Calculated properties

compound & space group & case & method & remark & result \\
\hline
ordered Hf$_{0.5}$Ti$_{0.5}$O$_{2}$ & #6 & - & HSEsol & - & calculated smallest direct gap 4.227 eV; m$_{h}$* (harmonic average over directions) 1.189 m_e; isotropic shear modulus μ (Hill approximation) 106.8 GPa; Hill-averaged Young's modulus 281.9 GPa; Poisson's ratio from the Hill-averaged bulk and shear moduli 0.319; aggregate compressional wave velocity V$_{P}$ 7.073 km s⁻¹ \\
Ta$_{2}$Nb$_{3}$Pt & #65 & - & MACE-MPA-0 (machine-learned potential) & - & isotropic shear modulus μ (Hill approximation) 56.14 GPa; Hill-averaged Young's modulus 154.3 GPa; Poisson's ratio from the Hill-averaged bulk and shear moduli 0.374; aggregate compressional wave velocity V$_{P}$ 4.640 km s⁻¹; transverse acoustic velocity v$_{T}$ in polycrystalline form 2.079 km s⁻¹; Debye temperature from elastic constants 267.4 K \\
MgY$_{2}$Ni$_{9}$ & #160 & (10$\bar{1}$0) in-plane biaxial strain of -0.75% & r2SCAN meta-GGA & - & density of states N(E) averaged over approximately E$_{F}$ ± 0.4 eV 0.819 states/eV per atom; DOS spin polarization near E$_{F}$ -39.36 %; largest local magnetic moment (spin contribution) 0.410 Bohr magnetons \\
Sc3As2S & P-3m1 & - & HSE12s & - & density of states N(E) averaged over approximately E$_{F}$ ± 0.2 eV 0.243 states/eV per atom \\
ordered In$_{0.75}$Ga$_{0.25}$Se & #160 & (0001) in-plane biaxial strain of -1% & evGW0@PBEsol & - & calculated band gap E$_{g}$ 1.51 eV \\
ordered PbTe$_{0.5}$Se$_{0.5}$ & #99 & - & vdW-DF-cx & - & density of states N(E) averaged over approximately E$_{F}$ ± 0.4 eV 0.306 states/eV per atom \\
Hg$_{2}$Zn$_{4}$S$_{2}$Te$_{3}$Se & #8 & - & HSE06 hybrid DFT & - & calculated smallest direct gap 0.560 eV \\
InSnSb & R3m & - & HSE06 hybrid DFT & doubtful: it includes the strain energy of another functional's geometry & enthalpy of formation 0.03 eV per atom \\
CaTi$_{2}$O$_{5}$ & #2 & using the CaGe$_{2}$O$_{5}$ cell parameters & r2SCAN meta-GGA & - & ⟨d$_{NN}$⟩ 1.861 Å; avg. 1NN shell distance (Ti site) 1.876 Å \\
LaCo2Ga2 & P4/nmm & - & HSE06 hybrid DFT & - & calculated band gap E$_{g}$ 0.00 eV \\
TaNi$_{3}$Ge$_{2}$ & #194 & - & PET-OMat-S (machine-learned potential) & - & bulk elastic modulus 184 GPa \\
Be$_{2}$ZnSSe$_{2}$ & #36 & - & r2SCAN meta-GGA & - & enthalpy of formation -0.97 eV per atom \\